formula & symmetry & case & theory & remark & result \\
\hline
cubic AgCdIrH6 & F-43m & - & vdW-DF2 & - & energy of formation 0.01 eV/atom \\
tetragonal HfTe & P4/nmm & - & HSE06+D3(BJ) & doubtful: it relaxed to a cell whose proportions differ from the given one's by over 8% & volume 22.1 Å³/atom \\
orthorhombic ordered Sn0.125Si0.875 & Pmm2 & pressure: 0.5 GPa & r2SCAN meta-GGA & - & lattice constant a 3.930 Å; lattice constant b 7.877 Å; lattice constant c 5.568 Å; density 3.038 g/cm³; mean distance to the nearest neighbour 2.377 Å; shortest distance from Sn to its first shell of neighbours 2.534 Å \\
tetragonal Ti3Pt4 & I4/mmm & -0.8% strain applied along the [100] axis & r2SCAN meta-GGA & - & volume 15.9 Å³/atom \\
BAl3P2Sb2 & Cm & - & GGA-PBEsol & without LO-TO splitting & top optical phonon 557 cm-1 \\
orthorhombic platinum silicide & Pnma & under biaxial strain of +3% in the (100) plane, other dimensions fixed & SevenNet-l3i5 (machine-learned potential) & - & energy relative to the unstrained cell 24.93 meV/atom; mean in-plane stress, positive in tension 7.714 GPa \\
trigonal AlB2N2P & P3m1 & - & r2SCAN+D3(BJ) & - & lattice constant a 2.654 Å; lattice constant c 20.32 Å; density 2.882 g/cm³; mean distance to the nearest neighbour 1.765 Å \\
orthorhombic Y2Mn2Ga & Cmmm & - & GGA-PBEsol & - & elastic Debye temperature 288.4 K \\